Simulation summary

ωB97X-D3(BJ) gives the transition state of the gas-phase protolysis Pt(CH3)2CpCl + HCl → Pt(CH3)CpCl2 + CH4 (spin multiplicity 1, reaction step 1/2) a Pt–C distance (bond broken in the reaction) of 2.28 Å, a MBO of the Pt–C bond that breaks in the reaction of 0.53, a H–Cl distance (bond broken in the reaction) of 1.93 Å, a MBO of the H–Cl bond that breaks in the reaction of 0.34, a r_Pt–Cl (bond formed during the reaction) of 3.42 Å and a Pt–Cl Mayer BO (bond made in the reaction) of 0.14.
ωB97X-D3(BJ) predicts that the gas-phase protolysis Pt(MeCp)(CH3)3 + HBr → Pt(CH3)3Br + MeCpH (MeCpH: 1-methylcyclopentadiene) has a length of the reacting Pt–C bond in the first reactant of 2.31 Å, a Mayer bond order (MBO) of the reactive Pt–C bond in the first reactant of 1.36, a Pt Hirshfeld charge (first reactant) of 0.49 e, a reacting H-Br bond distance in reactant 2 of 1.42 Å and a Mayer bond order of the reacting H-Br bond in the second reactant of 0.99.
ωB97X-D3(BJ) gives the transition state of the gas-phase ligand exchange Pt(CH3)2(cod) + SiH3N(CH3)2 → Pt(N(CH3)2)(CH3)(cod) + SiH3CH3 (singlet path; cod: 1,5-cyclooctadiene) a r_Pt–C (breaking bond) of 2.49 Å, an order of the breaking platinum-carbon bond from Mayer analysis of 0.38, a r_Si–N (breaking bond) of 1.87 Å, an order of the breaking silicon-nitrogen bond from Mayer analysis of 0.71, a forming Pt–N bond length of 2.21 Å and a Mayer bond order (MBO) of the Pt–N bond being formed of 0.32.